Calculated properties

* PdNi₂Si₃ (space group No. 99): SevenNet-l3i5 (machine-learned potential) heat of formation -0.4 eV per atom
* CrTaTe₄ (space group No. 10): MACE-MPA-0 (machine-learned potential) (remark: doubtful: it includes the strain energy of another functional's geometry) heat of formation -0.3 eV per atom
* CuGaSe₂ (space group No. 156): DFT-PBEsol heat of formation -0.4 eV per atom [lab value: CuGaSe2 (I-42d): formation enthalpy = -316.6 kJ/mol, or -0.8203 eV/atom]
* Ag₂TaSbO₆ (space group No. 148): DFT-PBE heat of formation -1.5 eV per atom